Computed values

[PBEsol] CsLaTe2 [R-3m], (11-20) surface, 14.1 Å film: electron affinity = 2.70 eV
[LDA] AlBN₂ [P3m1, #156], neutral N vacancy (V_N) (next to 1 B), 36-atom cell, μi = μi(pure element) (remark: doubtful: it includes the strain energy of another functional's geometry): formation energy = 5.80 eV
[r²SCAN] Cs₂NbBr₂I₄(110) surface [C2/m, #12], film thickness 20.4 Å: surface energy = 0.10 J/m2
[PBEsol] Mn-Fe-Pt-Ni compound MnFe₂Pt₂Ni [P2/m, #10], substitutional Al on the Pt site (Al_Pt), sublattice concentration 1/16: substitution energy = -0.28 eV